Formula, Case, Functional, Remark, Result
amorphous Ga-Zn-O with Ga:Zn = 1:5, "O atom (neighbours Ga at 1.88 Å (which has 4 O), Zn at 1.93 Å (4 O), Zn at 2.09 Å (4 O), Zn at 2.10 Å (4 O); 1.54 Å from the defect) at an O vacancy (charge +2; the missing O was bonded to 1 Ga and 3 Zn; nearest metals Zn at 1.8 Å, Zn at 2.1 Å, Zn at 2.3 Å, Ga at 2.5 Å and Zn at 3.2 Å), 1 eV broadening, energy scale calibrated to ZnO's measured peak", r2SCAN with a full core hole, not checked against measurements; a learned potential made the glass, O K-edge XANES peak cross-section (only peak) 1.11 Mb
amorphous In-Zn-O with In:Zn = 1:5, "O atom (neighbours Zn at 1.92 Å (which has 4 O), Zn at 1.94 Å (4 O), Zn at 1.96 Å (4 O), Zn at 2.02 Å (4 O)), defect-free, quenched sample 2, 1 eV broadening, energy scale calibrated to ZnO's measured peak", r2SCAN with a full core hole, not checked against measurements; a learned potential made the glass, O K-edge absorption intensity at the top of peak 1 of 2 (as a cross section) 1.08 Mb; σ_abs at O K-edge peak 2 of 2 0.96 Mb
"amorphous mixed oxide of indium, gallium and zinc in the atomic proportions 1:4:1", "O atom (neighbours Ga at 1.82 Å (which has 4 O), Ga at 1.85 Å (4 O), Zn at 2.02 Å (5 O)), defect-free, quenched sample 6, 1 eV broadening, energy scale calibrated to ZnO's measured peak", r2SCAN with a full core hole, not checked against measurements; a learned potential made the glass, O K-edge absorption intensity at the top of peak 1 of 2 (as a cross section) 0.92 Mb; σ_abs at O K-edge peak 2 of 2 1.01 Mb
amorphous In-Ga-Zn oxide (In:Ga:Zn = 3:2:1), "O atom (neighbours Ga at 1.80 Å (which has 4 O), In at 2.10 Å (5 O), In at 2.16 Å (6 O)), defect-free, quenched sample 6, 1 eV broadening, energy scale calibrated to ZnO's measured peak", r2SCAN with a full core hole, not checked against measurements; a learned potential made the glass, O K-edge absorption intensity at the top of peak 1 of 2 (as a cross section) 1.35 Mb; σ_abs at O K-edge peak 2 of 2 0.79 Mb